Calculated properties

1. Cr1 F6 Ni1 (R-3), under biaxial strain of -3% in the (0001) plane, other dimensions fixed: r²SCAN0 theoretical minimum direct band gap 3.818 eV, largest single-site spin moment (m_max) 1.828 μ_B, total energy per atom referenced to zero strain 4.742 meV per atom, half-trace of the in-plane stress tensor (compression negative) -2.457 GPa
2. Mo2 Se1 Te7 W2 (P3m1): rev-vdW-DF2 theoretical minimum direct band gap 0.587 eV
3. C3Se8 (P-1): HSE06+D3 theoretical minimum direct band gap 2.158 eV
4. O12 Pb2 W2 Y2 Zn1 (R-3), (0001)-plane biaxial strain: -0.5%: PBE0 theoretical minimum direct band gap 4.554 eV
5. MgZn5S4Te2 (R3): GW (G0W0 from r²SCAN) theoretical minimum direct band gap 2.758 eV, median optical transition energy 6.835 eV
6. Al3 As3 In2 Sb2 (Imm2), under biaxial strain of +1.5% in the (001) plane, other dimensions fixed: r²SCAN+D3(BJ) theoretical minimum direct band gap 0.686 eV
7. N2 Sc4 Te3 (Pnma), [100] axis strained uniaxially by -3%: r²SCANh theoretical minimum direct band gap 1.875 eV
8. Mo1 S6 W1 (P3m1): r²SCAN (remark: doubtful: the gap is so narrow that the bands may be crossed or inverted) theoretical minimum direct band gap 0.079 eV
9. Hf1 Pt1 S6 Zr1 (P3m1): HSE06+D3(BJ) theoretical minimum direct band gap 2.049 eV
10. LiNaBi2S4 (P2/m): DSH theoretical minimum direct band gap 2.237 eV
11. C7H5As (Pc): DD-PBE0 theoretical minimum direct band gap 4.940 eV
12. Pb1 Se5 Zn4 (I-4m2): r²SCAN theoretical minimum direct band gap 1.666 eV
13. Na1 S1 Sc1 Se1 (R3m): PBE0 theoretical minimum direct band gap 3.972 eV
14. As3 Rh4 Sb1 Zr4 (P-43m), uniaxial [001] strain of -2.25%, laterally clamped: HSE theoretical minimum direct band gap 1.709 eV, directionally averaged hole effective mass (harmonic mean) 0.338 mₑ, total energy per atom referenced to zero strain 7.870 meV per atom, uniaxial stress (tension positive) -5.823 GPa
15. scandium iodide (ScI3) (P6_3/m), initialized in the P63/m phase: r²SCAN+D3(BJ) theoretical minimum direct band gap 2.003 eV
16. GaSF (Amm2): rev-vdW-DF2 theoretical minimum direct band gap 2.106 eV
17. C6H4N2Se (P2_1/c), P = 1.5 GPa: LDA theoretical minimum direct band gap 3.068 eV
18. Ca1 Ge8 Mg3 O20 (Pm): HSE theoretical minimum direct band gap 4.747 eV, median optical transition energy 12.43 eV
19. Al1 Cu1 F4 (P-43m), P = 2 GPa: GGA-PBEsol theoretical minimum direct band gap 0.547 eV
20. Co1 I1 Te1 (P2_1/m): HSE theoretical minimum direct band gap 1.394 eV
21. Pb2CdS2Se (Imm2), +0.75% shear strain between [001] and [100]: evGW0@r²SCAN theoretical minimum direct band gap 1.655 eV
22. Y2C3N6 (C2/m): TM theoretical minimum direct band gap 2.534 eV
23. C18H18Br2N2O2 (P-1), P = 2 GPa: HSE06+D3(BJ) theoretical minimum direct band gap 4.321 eV, directionally averaged hole effective mass (harmonic mean) 2.012 mₑ
24. C18H10F6 (P-1), P = 2 GPa: HSE06+D3 theoretical minimum direct band gap 1.925 eV